With HSE06, we obtain for the point defect Cu_Ni⁰ in NiCuAl₃ [R3m] (pure-element reservoirs, 35-atom supercell) (remark: doubtful: it includes the strain energy of another functional's geometry) an energy of formation of 0.74 eV.
With LDA, we obtain for CsNaMgO₂ [C2/c] an effective mass of electrons of 0.32 m₀.
With PBEsol, we obtain for Mg₆S₅Se [C2/m] a computed direct band gap of 2.590 eV.
Calculations on the Ti₂Pd₂Sn(0001) surface [R-3m] (9.5 Å thick film) with r2SCAN yield a vacuum work function of 3.74 eV.
Calculations on the point defect Se_O in cubic SrTiO₃ [Pm-3m] (1/24 substitution) with r2SCAN (remark: doubtful: the cell's symmetry or starting geometry may have kept it from a lower structure) yield a ⟨d⟩ from the doped site to its 2 NNs of 2.295 Å and a ΔV_atom/V_atom of 4.758 %.
Calculations on the TiNb₄(110) surface [C2/m] (13.0 Å thick film) with HSE06 yield a D(E) averaged from about 0.2 eV below to about 0.2 eV above E_F of 1.014 states/eV per atom.
Calculations on the point defect V_Pd⁰ (10-fold site) in MnPd₅Bi [P4/mmm] (pure-element reservoirs, 28-atom supercell) with PET-OMat-S (machine-learned potential) yield an energy of formation of 1.11 eV.
With r2SCAN, we obtain for the point defect Ge_Al (next to 10 Al and 2 Ni) in NiAl₃ [Pmmm] (1/24 substitution) a ΔE_sub of 0.60 eV.
Calculations on the MnNiF₆(11-20) surface [R-3] (7.4 Å thick film) with r2SCAN yield a total magnetic moment per atom of 0.66 μB/atom.
With MACE-MPA-0 (machine-learned potential), we obtain for Ca3PdZn8 [C2/m] an incompressibility of 54 GPa.
Calculations on the point defect Ge_Ir in Nb₃Ir [Pm-3n] (1/8 substitution) with r2SCAN+SOC (remark: doubtful: it includes the strain energy of another functional's geometry) yield a ΔE_sub of 0.77 eV.
Calculations on TaMo2WSe8 [Pmm2] with LDA (remark: doubtful: it includes the strain energy of another functional's geometry) yield an enthalpy of mixing ΔH_mix from the Pmm2 end members TaW₃Se₈ and TaMo₃Se₈ of -1.005 meV per atom.